DFT results

Within AM05, CdHgZn6TeSe7 [Cm] (remark: doubtful: it includes the strain energy of another functional's geometry) is found to have an energy relative to the composition-weighted average of CdHgZn6Te8 and CdHgZn6Se8 in their Cm forms of 10.38 meV/atom.